DFT results

An O atom (bonded to 2 In and 1 Ga at 1.87 to 2.19 Å) in a-InGaZnO4 cooled at a rate of 3 × 10¹² K/s (defect-free, melt-quenched sample 5) was studied in HSE06 on r²SCAN geometries (remark: such values missed their lab check; a learned potential made the glass), where its ¹⁷O quadrupole coupling C_Q (eQV_zz/h) equals 5.96 MHz.
Within RPBE on rescaled r²SCAN geometries, a free-standing 1.4 nm thick (110) film of Ta (space group Im-3m, cubic) (6 ML, T = 300 K, I ∥ [1-1-1]) (remark: not checked against measurements) is found to have a conductance per unit width in the ballistic limit (Fermi energy shifted by -0.2 eV) of 25.5 G₀/nm, a conductance per unit width in the ballistic limit (Fermi energy shifted by -0.1 eV) of 24.2 G₀/nm, a conductance per unit width in the ballistic limit (Fermi energy shifted by +0.1 eV) of 23.8 G₀/nm and a conductance per unit width in the ballistic limit (Fermi energy shifted by +0.2 eV) of 22.3 G₀/nm.